Compound, Space group, Method, Remark, top zone-centre optical mode [1/cm]
ordered ZnS0.25Te0.75, P3m1, Stillinger-Weber (force field), without LO-TO splitting, 403
PtIn4, Im-3m, PET-OMat-S (machine-learned potential), without LO-TO splitting, 173